At the optB88-vdW//rev-vdW-DF2 level, tetragonal Ru₂Al₃ in I4/mmm, no. 139 shows a formation enthalpy of -0.69 eV per atom.
According to DFT-r2SCAN, cubic Si in Fd-3m, no. 227 ((110)[001] shear loading, all other σij = 0) has a strain along the plane normal under 21% shear of 0.5 %, a strain along the plane normal under 24.5% shear of 0.7 %, a strain along the plane normal under 28% shear of 1.2 %, a strain along the plane normal under 31.5% shear of 2.1 %, a strain along the plane normal under 33.2% shear of 2.7 % and a strain along the plane normal under 35% shear of 33.0 %.
At the DFT-PBEsol level, a perovskite SrTiO₃ supercell of 8 formula units with 1 Ti replaced by Y and another 1 by Nb (lowest-energy config. found, stress = 0, SG P1, pseudocubic a ≤ b ≤ c, single domain, 0 K, const. strain) (remark: the same calculation in r2SCAN+rVV10 missed its lab check; the field probably drives it into or near another form; the cell is polar, so this may be a frozen ferroelectric's response; omits the quantum motion that keeps real SrTiO3 non-polar) shows a dielectric constant along a between fields of ±1 MV/cm of 95.1, an induced dipole moment per unit volume along a at 1 MV/cm (stiffer bias polarity) of 4.28 μC/cm², an a-axis stored energy density U at 1 MV/cm for the stiffer polarity of 2.02 J/cm³, a P(1 MV/cm) − P(0) along a in the softer sense of 12.38 μC/cm² and a stored energy density ∫E dP from 0 to 1 MV/cm along a, in the softer sense of 8.53 J/cm³.
At the scalar-relativistic LDA level, the krypton–rhodium neutral-atom pair in isolation (lowest-lying state found, unrestricted orbitals) (remark: unlike r2SCAN's) shows a net number of unpaired electrons at 0.35 Å of 3, a net number of unpaired electrons at 2.6 Å of 1, a net number of unpaired electrons at 2.8 Å of 1 and a net number of unpaired electrons at 3 Å of 1.
According to HSE06 on r2SCAN geometries, a Zn atom (bonded to 4 O; to 3 O without the defect; 3.78 Å from the defect) at an O vacancy (charge 0; the missing O was bonded to 4 Zn; nearest metals Zn at 1.5 Å, Zn at 1.6 Å, Zn at 2.3 Å, Zn at 2.4 Å and Zn at 3.6 Å) in amorphous oxide of Ga and Zn in the atomic ratio 1:5 (remark: such values missed their lab check; a learned potential made the glass) has a ⁶⁷Zn quadrupole coupling constant (C_Q) of 41.4 MHz.
At the LAK + Landauer transport level, hcp Ru asymmetric 86° GB (8 -9 1 5)/(4 -3 -1 -15) with interstitial C (number 26 of 84 candidate sites, most stable first, ranked by a machine-learned force field, solute areal density 0.97 nm⁻²) (remark: the same calculation in r2SCAN missed its lab check on pure metals' clean boundaries) shows a ΔγGB (specific resistance change from the clean GB) of -0.016 fΩ m², a resistance–area product (RA) of 0.806 fΩ m², a mean reflection coefficient for electrons arriving from the (8 -9 1 5) grain of 54.0 %, a mean reflection coefficient for electrons arriving from the (4 -3 -1 -15) grain of 60.0 % and a Landauer–Büttiker conductance per unit area of 0.7071 ×10¹⁵ S/m².
At the ωB97M-V/SMD//B3LYP-D4 with no outer waters level, the aqueous conversion of [Hf(OH)2(H2O)6]²⁺ (dodecahedral, singlet) to [Hf(OH)2(H2O)5]²⁺ (pentagonal bipyramidal, singlet) (reaction balanced with liquid water) (remark: not checked against measurements) shows a change in standard Gibbs free energy at 25 °C of -10.1 kJ/mol.
At the ωB97M-V//ωB97X-D3(BJ) level, gaseous GeBr2 (name: dibromogermylene) shows a Ge 4p character of the excess-electron orbital in the relaxed anion of 84 %, a Br 4p character of the excess-electron orbital in the relaxed anion of 13 % and a root-mean-square radius of the excess electron's orbital at the optimized anion geometry of 2.0 Å.